aniline adsorbed on AlN(0001), with OH on three in four of the top Al atoms and H2O on the rest (molecular adsorption, coverage 1.00 nm⁻²) was studied in r²SCAN+rVV10 (remark: the slab has an unscreened polarization field; the surface is metastable, as it has a lower form), where its substrate deformation energy E_def,sub equals 0.53 eV, its deformation energy of the adsorbate equals 0.13 eV, its ΔE_int of the deformed adsorbate and slab equals -1.37 eV and its nonlocal dispersion contribution to the adsorption energy equals -0.35 eV.